Simulation summary

## one added water molecule (whole or as two hydroxyls) in amorphous In-Ga-Zn oxide (In:Ga:Zn = 1:1:2), mean over sites beside voids
HSE06 results
remark: a learned potential made the glass; not checked against measurements, and a related check on crystals missed
energy as two hydroxyls less that as the whole molecule: -0.57 eV

## amorphous InGaZnO4 after uptake of one water molecule (molecular, or dissociative to give two OH), at a site beside a void where it rests at charge 0 as two hydroxyls, with O bonded to Zn at 2.09 Å, In at 2.16 Å, In at 2.56 Å, and O bonded to In at 2.16 Å, In at 2.18 Å
DD-PBE0 results
remark: a learned potential made the glass; not checked against measurements, and a related check on crystals missed; one site in one model
energy as two hydroxyls less that as the whole molecule: -0.18 eV